Calculated properties

With r2SCAN ΔSCF, we obtain for an In atom (with a share of the trapped electrons; neighbours O at 2.19, 2.25, 2.27 and 2.27 Å; nearest metal In at 2.98 Å; 2.76 Å from the defect) at interstitial H (charge -1; as a hydroxyl; nearest metals Ga at 2.5 Å, Ga at 2.6 Å, Ga at 2.6 Å, In at 2.8 Å and In at 2.8 Å) in non-crystalline In–Ga–Zn oxide with [In]:[Ga]:[Zn] = 3:2:1 (remark: not checked against measurements; a learned potential made the glass; it may ionize in a larger cell; metals trap two of the electrons, and in HSE06 such forms are almost never as stable as charge +1; includes a lasting rearrangement of the glass; without the cell's charged background, about 0.2 eV higher per unit of positive charge) an In 3d core-level shift (CLS) from the mean In binding energy in the pristine film of -0.26 eV.
With PBE0-D3(BJ)//ωB97X-D3(BJ), we obtain for gaseous Mo(PMe3) (name: (trimethylphosphine)molybdenum) (remark: not checked against measurements; a ground state's spin is unsure) an EA (adiabatic, anion made up of loosely associated fragments) of 0.10 eV.